Computed values

Q: What does PBE0-D3(BJ) give for gaseous Nb(O)Et3?
A: The Nb-O bond distance, center to ligand is 1.687 Å, the Nb-C bond distance, center to ligand is 2.157 Å, the IAO atomic charge at the Nb centre is 1.47 e and the net Bader charge on the Nb center is 2.26 e.

Q: What does LAK on r²SCAN geometries give for an O atom (neighbours Ga at 1.82 Å (which has 3 O), Ga at 1.89 Å (4 O), In at 2.12 Å (6 O); 3.03 Å from the defect) at an O vacancy (charge +1; the missing O was bonded to 1 In and 2 Ga; nearest metals In at 2.1 Å, Ga at 2.2 Å, Ga at 2.4 Å, Ga at 3.2 Å and In at 3.8 Å) in amorphous In-Ga-Zn-O (In:Ga:Zn = 3:2:1) (remark: not checked against measurements; a learned potential made the glass; this form is never the stable one in HSE06)?
A: The isotropic ¹⁷O hyperfine constant a_iso is -74.0 MHz, the ¹⁷O hyperfine tensor eigenvalue closest to zero is -62.8 MHz, the intermediate-magnitude ¹⁷O A-tensor principal component is -63.0 MHz and the ¹⁷O hyperfine coupling A_zz (largest-magnitude principal value) is -96.2 MHz.

Task: estimate the RPBE + dilute-defect thermodynamics result for an Al-on-Ni antisite (Al_Ni) in trigonal Al3Ni2 (P-3m1) (remark: not checked against measurements).
Answer: low-temperature effective formation energy at exact stoichiometry 0.56 eV

Q: What does HSE06-D3(BJ)//r²SCAN+rVV10 give for the reaction [C7H17NO2Si]H* + Ru(EtCp)2 → [C7H17NO2Si]Ru(EtCp)* + EtCpH (Ru(EtCp)2 = bis(ethylcyclopentadienyl)ruthenium) at a full inhibitor layer of (3-aminopropyl)triethoxysilane (bound by APTES + H* → SiC7H18NO2* + C2H6O; 1.4 per nm²), less one molecule per cell, on OH-terminated amorphous SiO2 (4.1 OH nm⁻²) (simulation cell cross-section 1.45 nm²) (remark: not checked against measurements; an unconfirmed saddle; one patch of a glass that a learned potential made; the slab has a lower form)?
A: The E_TS relative to the separated reactants is 2.04 eV and the activation energy from the adsorbed state is 3.27 eV.

Q: What does ωB97M-V//ωB97X-D3(BJ) give for the gas-phase dissociation PH2(NCO)⁻ (in loosely held pieces) → PH2 + NCO⁻ (remark: not checked against measurements)?
A: The dissociation energy at 0 K is 0.33 eV.

Q: What does RPA@PBEsol//r²SCAN+rVV10 give for AlMe2Cl adsorbed on Si0.5Ge0.5(100), with OH on each dimer's Si and H on its Ge, on alternate sides of the row (adsorbed without dissociation, 0.82/nm²) (remark: not checked against measurements; one random arrangement of the alloy; counts from the monomer, though the vapour can be largely dimers)?
A: The adsorption energy (negative if bound) is -1.42 eV.

Task: estimate the HSE06 on r²SCAN geometries result for an In atom (neighbours O at 2.04, 2.05, 2.06 and 2.07 Å; nearest metal Zn at 3.10 Å; 4.34 Å from the defect) at an O vacancy holding one H (charge 0; as H on metal; the missing O was bonded to 1 In and 3 Zn; nearest metals Zn at 1.9 Å, Zn at 2.0 Å, In at 2.2 Å, Zn at 2.2 Å and Zn at 3.1 Å) in amorphous In-Ga-Zn oxide (In:Ga:Zn = 5:1:6) (remark: a learned potential made the glass; it may ionize in a larger cell; this form is never the stable one in HSE06).
Answer: l = 0 component of the spin population in the atom's PAW augmentation sphere 0.009 electrons, l = 1 projected spin population in the atom's PAW augmentation sphere 0.003 electrons and on-site d spin population (PAW sphere) 0.000 electrons

Q: What does r²SCAN with HSE06 band edges give for P on Y's site in YAG (Y3Al5O12) (Ia-3d) (remark: the host's gap may be too narrow)?
A: The ε(+2/0) − E_v is 2.78 eV and the E_c − ε(+2/0) is 3.48 eV.

Task: estimate the ωB97M-V//ωB97X-D3(BJ) result for gaseous GeF2(NH2) (name: amidodifluorogermanium).
Answer: energy of the optimised cation relative to the vertically ionised molecule -1.20 eV and energy of the relaxed anion relative to the anion at the neutral geometry -0.82 eV

Q: What does rev-vdW-DF2 give for Ni(iPr-amd)2 adsorbed on Ni/Si-terminated NiSi(111) (iPr-amd: N,N'-diisopropylacetamidinate) (remark: this method missed its lab check on binding energies)?
A: The harmonic free energy of adsorption at 10 Pa and 200 °C is -1.82 eV, the harmonic free energy of adsorption at 10 Pa and 300 °C is -1.45 eV and the harmonic free energy of adsorption at 10 Pa and 400 °C is -1.09 eV.

Q: What does rev-vdW-DF2 give for Cu(acac) adsorbed on Al-terminated θ-CuAl2(001) (acac: acetylacetonate) (remark: this method missed its lab check; the surface itself rearranges)?
A: The formation energy (reference phases: Cu(s), CH4(g), H2O(g), H2(g)) is 3.20 eV.

Task: estimate the HSE06 (partly with r²SCAN force constants) + T-matrix and Boltzmann transport result for N at the O position (N_O) in rhombohedral GaInZnO4 (R3m) (orientationally averaged, ordered configuration, Ga3Zn1-coordinated O site, defect charge -1, 1×10²⁰ defects per cm³, scattering by free carriers not included) (remark: the same calculation in r2SCAN missed its lab check on dopants that give free carriers; the real, disordered material conducts heat much less well).
Answer: κ_lat at 300 K with the defects modeled as pure mass disorder 25.4 W m-1 K-1

Q: What does rev-vdW-DF2 give for the reaction Al(CH3)2* + MoF6* → Al(CH3)2F* + MoF5* on Mo(111) (remark: this method missed its lab check; a lower minimum lies just before the saddle; the top lies below the separated reactants or products)?
A: The reaction barrier referenced to the separately adsorbed reactants is -1.12 eV.

Q: What does optB88-vdW//rev-vdW-DF2 give for CH3NCH(ads) on NbSi2(10-12) with Si termination (remark: the same calculation in rev-vdW-DF2 missed its lab check)?
A: The formation energy (gas-phase references: CH4, NH3, H2) is 1.57 eV.

Task: estimate the r²SCAN+rVV10 result for a freestanding (110)-oriented tetragonal Hf0.5Zr0.5O2 (P42/nmc) thin film with a thickness of 6 cation layers (2 peroxo-type O adatom(s) per 26 Å² surface cell on each side, layer-by-layer Hf/Zr ordering, indices of the 3.6 × 3.6 × 5.2 Å bulk cell) (remark: not checked against measurements; it may have no barrier to the lower form; only metastable).
Answer: d_1,2 (cation layers numbered from the surface, mean of both surfaces) 2.425 Å, d_2,3 (cation layers numbered from the surface, mean of both surfaces) 2.589 Å and d_3,4 (cation layers numbered from the surface, mean of both surfaces) 2.523 Å

Q: What does rev-vdW-DF2 give for breakdown of CH3N(CH)CH3 already adsorbed on Al/Ni-terminated NiAl(110) into N(CH3)2* and CH*?
A: The length of the breaking C-N bond in the transition state is 2.21 Å, the ν‡ (magnitude of the imaginary frequency, fixed slab) is 176 cm⁻¹, the Bader charge on the adsorbate in the transition state (net) is -1.34 e and the ΔZPE‡ (forward) is -0.11 eV.

Q: What does transition-state theory on r²SCAN+rVV10 give for the reaction Ru(tmm)(CO)3 → Ru(tmm)(CO)2* + CO* (Ru(tmm)(CO)3 = tricarbonyl(trimethylenemethane)ruthenium) at a full inhibitor layer of aniline (bound by aniline → C6H6N* + ½ H2; 1.9 per nm²), less one molecule per cell, on bare (0001) face of ruthenium (1.57 nm² supercell, gas pressure 10 Pa) (remark: not checked against measurements; with estimated vibrations)?
A: The Arrhenius activation energy E_a with the adsorbed state as initial state, T = 250 °C is 0.12 eV, the log10 of the frequency factor for reaction of the adsorbed molecule in s⁻¹ at 250 °C is 13.1, the log10 k_fwd (k_fwd in s⁻¹, adsorbed reactant) at 250 °C is 12.0, the log10(k_rev/s⁻¹) at 250 °C is 10.7 and the log10 of the site-normalized forward reaction rate in s⁻¹ at 250 °C, treating the reaction as irreversible is 4.2.

Q: What does PBEsol give for perovskite CaTiO3 with 1 Y for Ca and 1 Al for Ti in 8 formula units (one quasi-random cell, stress-free, space group P1, pseudocubic axes a ≤ b ≤ c) (remark: not checked against measurements; includes local shifts around the defects)?
A: The site-averaged Ti polar displacement δ_a is 0.003 Å, the polar displacement parallel to b averaged over titanium sites is 0.018 Å and the average polar shift of Ti in the c direction is 0.024 Å.

Task: estimate the B2GP-PLYP-D3(BJ)//ωB97X-D3(BJ) result for the dissociation of GeH2F2 into GeH2F and F in the gas phase (remark: not checked against measurements).
Answer: bond strength (BDE, 0 K) 5.53 eV

Q: What does BEEF-vdW on rev-vdW-DF2 geometries give for an ordered monolayer of the amine C12H27N (R-NH2 → RNH2*, R = dodecyl) on bare monoclinic HfO2(-111) (4.58 molecules per nm², 2 per cell) (remark: this kind of calculation missed its lab check; such changes were mostly too negative)?
A: The work function change upon coating (vacuum level shift, no band bending) is -2.70 eV.

Task: estimate the optB88-vdW//rev-vdW-DF2 result for the conversion of adsorbed CH2CCH2 and adsorbed oxygen into adsorbed CH2CCH and adsorbed OH on Ir(211) (remark: the same calculation in rev-vdW-DF2 missed its lab check).
Answer: reaction barrier referenced to the separately adsorbed reactants 1.80 eV

Q: What does PBE0-D3(BJ)//ωB97X-D3(BJ) give for gaseous ReO(NMe2) (name: (dimethylamido)oxorhenium) (remark: the singlet is spin-contaminated, so the true gap is probably about twice this)?
A: The ΔE_elec(singlet − triplet) is 0.28 eV.

Q: What does r²SCAN give for an O atom (bonded to 2 In and 2 Zn; 3.18 Å from the defect) at an O vacancy (charge +2; the missing O was bonded to 1 In and 3 Zn; nearest metals Zn at 1.9 Å, In at 2.1 Å, Zn at 2.2 Å, Zn at 3.1 Å and Zn at 3.2 Å) in amorphous InZnO_x (In/Zn = 1/1) (remark: such values missed their lab check; a learned potential made the glass)?
A: The ¹⁷O NMR quadrupolar coupling parameter C_Q is 2.35 MHz and the quadrupolar asymmetry is 0.23.

Q: What does r²SCAN give for rhombohedral Al2O3 (R-3c) (corundum-type, under pure shear stress along [01-1-1] on (01-12))?
A: The relative change in shear-plane spacing at 21% shear strain is 1.6 %, the relative change in shear-plane spacing at 24.5% shear strain is 2.8 % and the relative change in shear-plane spacing at 28% shear strain is 6.2 %.